First-principles data

We ran PET-OMat-S (machine-learned potential) on BiNbSe4 (Cm) and found that its E_f is -0.42 eV atom⁻¹.
When AuCu3Sn4 (C2) ((001) plane strained biaxially by -1%) is calculated with PBE+D3(BJ), the density of states within about 0.4 eV of the Fermi energy is 0.334 states/eV per atom.
When TaVN2 (Pmm2) is calculated with PBE, the E_f is -1.08 eV atom⁻¹.
When CuMnSb (I-4m2) ((001) plane strained biaxially by -1%) is calculated with PBEsol, the net spin moment is 0.00 Bohr magnetons per atom.
We ran PBEsol on Pt5Pd2NiSi8 (Pm) (+2.4% uniaxial strain along [010]) and found that its calculated band-gap energy is 0.00 eV.
We ran PBE on Pt7Rh3 (P3m1) and found that its density of states within about 0.2 eV of the Fermi energy is 1.861 states/eV per atom.
We ran PBEsol on MoMn (Cmmm) and found that its E_f is 0.12 eV atom⁻¹.
We ran PET-OMat-S (machine-learned potential) on Ti3MoSi4 (Pmmm) ((010) plane strained biaxially by -0.75%) and found that its V/N is 14.5 Å^3/atom.
When CsAuAgCl3 (Ama2) (+1.2% biaxial strain in the (001) plane) is calculated with PBE, the largest Au–ligand distance in the first coordination shell is 2.331 Å and the strain perpendicular to the (001) plane is -0.253 %.
When Hf2CN (R-3m) ([0001] axis strained by +1.5%, remaining dimensions unchanged) is calculated with PBEsol, the mean nearest-neighbour distance is 2.264 Å, the shortest N nearest-neighbour distance is 2.259 Å and the largest N–ligand distance in the first coordination shell is 2.326 Å.
We ran LDA on CdPbS2 (P4/mmm) (at 4 GPa) and found that its density of states within about 0.2 eV of the Fermi energy is 0.138 states/eV per atom.
We ran vdW-DF-cx on rock-salt YSe (Fm-3m) (at 3 GPa) and found that its calculated band-gap energy is 0.00 eV. In the lab, YSe (Fm-3m) at ambient pressure shows a band gap of 0 eV (a metal, no gap).
When ordered Sn0.25Ge0.75Se0.5Te0.5 (Pm) is calculated with rVV10, the V/N is 28.5 Å^3/atom.
We ran WC on Cu2Ta2P3Cl3 (Amm2) and found that its V/N is 17.2 Å^3/atom.
When a two-dimensional structure of VTe2 (uniaxial strain of +0.75% in the sheet plane, transverse to the shortest primitive vector) is calculated with PBE (remark: doubtful), the density of states within about 0.2 eV of the Fermi energy is 0.622 states/eV per atom and the spin polarization near EF is 14.53 %.
We ran PET-MAD-S 1.6 (machine-learned potential) on LiAlNbP3 (Ama2) (remark: doubtful: it relaxed to a cell whose proportions differ from the given one's by over 8%) and found that its E_f is -0.46 eV atom⁻¹.